DFT results

Co1 Ni4 Pt3 Si8 in Pm, #6 was studied in DFT-PBE, where its formation enthalpy equals -0.55 eV/atom. Within DFT-PBE, Hf1 N6 Nb4 Ta1 in P3m1, #156 is found to have a formation enthalpy of -1.10 eV/atom. Within r²SCAN+D3(BJ)-ATM, AlBNP in P3m1 is found to have a formation enthalpy of -0.89 eV/atom. Within PBE+D3(BJ), As2 S1 Te2 in R3m, #160 is found to have a formation enthalpy of -0.04 eV/atom. Bi1 O6 Sr2 Ta1 in P4/mmm, #123 was studied in DFT-PBEsol, where its formation enthalpy equals -2.35 eV/atom. Within DFT-PBE, Mg4SSe2Te in Pm is found to have a formation enthalpy of -1.18 eV/atom. Within DFT-PBEsol, Cu5 Pt1 in P-3m1, #164 is found to have a formation enthalpy of -0.03 eV/atom. As2 B3 Sb1 in Cm, #8 was studied in PET-MAD-S 1.6 (machine-learned potential), where its formation enthalpy equals 0.07 eV/atom. I6 Na3 Sc1 in Fm-3m, #225 was studied in SevenNet-0 (machine-learned potential), where its formation enthalpy equals -1.23 eV/atom. Nb1 W1 in Cmmm, #65 was studied in MACE-MPA-0 (machine-learned potential), where its formation enthalpy equals -0.05 eV/atom. Cd2 Mg1 O4 Zn1 in Pm, #6 was studied in PBE+D4 (remark: doubtful: it includes the strain energy of another functional's geometry), where its formation enthalpy equals -1.59 eV/atom. Experimentally, Si1 Ti1 (orthorhombic, Pnma) has a formation enthalpy of -39.2 kcal/mol. Within MACE-MPA-0 (machine-learned potential), Si1 Ti1 in Cmmm, #65 (initial space group Amm2) is found to have a formation enthalpy of -0.54 eV/atom. Within LAK, O9 Pb3 Sn2 Zr1 in Cmmm, #65 (remark: doubtful: it includes the strain energy of another functional's geometry) is found to have a formation enthalpy of -2.10 eV/atom. Li2AgVO4 in P-6m2 was studied in DFT-PBEsol, where its formation enthalpy equals -1.57 eV/atom. O1 Sn1 Ti2 in Cmmm, #65 was studied in RPBE (remark: doubtful: it includes the strain energy of another functional's geometry), where its formation enthalpy equals -1.04 eV/atom. Within DFT (LDA), O6 Pb2 Sn1 Ti1 in P4/mmm, #123 is found to have a formation enthalpy of -2.19 eV/atom. N8 Si3 Zr3 in R3, #146 was studied in DFT-PBE (remark: doubtful: it includes the strain energy of another functional's geometry), where its formation enthalpy equals -1.08 eV/atom. Within DFT-PBEsol, Ge1 Si1 Ta1 in Pmc2_1, #26 is found to have a formation enthalpy of -0.33 eV/atom. In experiments on Ga2O3 (C2/m), the formation enthalpy is -1080 kJ/mol, or -2.24 eV/atom (298 K). Within DFT (LDA), α-Ga2O3 is found to have a formation enthalpy of -2.19 eV/atom. Ni1 Si6 Ti2 in Immm, #71 was studied in SevenNet-l3i5 (machine-learned potential) (remark: doubtful: it relaxed to a cell whose proportions differ from the given one's by over 8%), where its formation enthalpy equals -0.33 eV/atom. Within PET-OMAD-S (machine-learned potential), As2 B1 Ga1 in P-4m2, #115 is found to have a formation enthalpy of 0.01 eV/atom. Within DFT (LDA), Ga2 Se1 Te2 in R-3m, #166 (remark: doubtful: it includes the strain energy of another functional's geometry) is found to have a formation enthalpy of -0.22 eV/atom. Within DFT (r2SCAN), O4 Rh2 Zn1 in Fd-3m, #227 (remark: doubtful) is found to have a formation enthalpy of -1.18 eV/atom. Within r²SCAN+rVV10, Mo3 Re1 S8 in Pmm2, #25 is found to have a formation enthalpy of -0.91 eV/atom.